Calculated properties

We ran CCSD(T)//ωB97X-D3(BJ) on the gas-phase ion-pair formation e⁻ + TeH(NHtBu) → Te(NHtBu)⁺ + H⁻ + e⁻ (remark: not checked against measurements; a ground state's spin is unsure) and found that its thermochemical threshold at 0 K is 9.25 eV.
When the gas-phase ion-pair formation e⁻ + CuH(vtms) → CuH⁻ + SiMe3(vinyl)⁺ + e⁻ (vtms: vinyltrimethylsilane) is calculated with CCSD(T)//ωB97X-D3(BJ) (remark: not checked against measurements), the thermochemical threshold at 0 K is 10.31 eV.
When the gas-phase dissociative ionization e⁻ + SbH2(OSiMe3) → SbH(OSiMe3)⁺ + H + 2 e⁻ is calculated with B2GP-PLYP-D3(BJ)//ωB97X-D3(BJ) (remark: not checked against measurements), the thermochemical threshold at 0 K is 10.08 eV.
We ran r²SCAN-D4//ωB97X-D3(BJ) on the gas-phase dissociative electron attachment e⁻ + ZrF4(NCMe) → ZrF3(NCMe)⁻ + F (NCMe: acetonitrile) (remark: not checked against measurements) and found that its thermochemical threshold at 0 K is 4.18 eV.
We ran PBE0-D3(BJ)//ωB97X-D3(BJ) on the gas-phase dissociative electron attachment e⁻ + SeCl(NHtBu) → SeCl⁻ + NHtBu (remark: not checked against measurements) and found that its thermochemical threshold at 0 K is 0.18 eV.
We ran CCSD(T)//ωB97X-D3(BJ) on the gas-phase dissociative ionization e⁻ + Fe(allyl)2 → Fe(allyl)⁺ + allyl + 2 e⁻ (remark: not checked against measurements; some of this molecule's thresholds have a large triples correction; a ground state's spin is unsure) and found that its thermochemical threshold at 0 K is 10.08 eV.
When the gas-phase dissociative ionization e⁻ + triaz → (CH3)2CHNN⁺ (as loosely held pieces) + NiPr + 2 e⁻ (parent molecule: the neutral radical of the 1,3-diisopropyltriazenido ligand) is calculated with CCSD(T)//ωB97X-D3(BJ) (remark: not checked against measurements), the thermochemical threshold at 0 K is 8.11 eV.
We ran B2GP-PLYP-D3(BJ)//ωB97X-D3(BJ) on the gas-phase ion-pair formation e⁻ + Co(NH2)(cod) → Co(cod)⁺ + NH2⁻ + e⁻ (cod: 1,5-cyclooctadiene) (remark: not checked against measurements; spin-contaminated) and found that its thermochemical threshold at 0 K is 7.23 eV.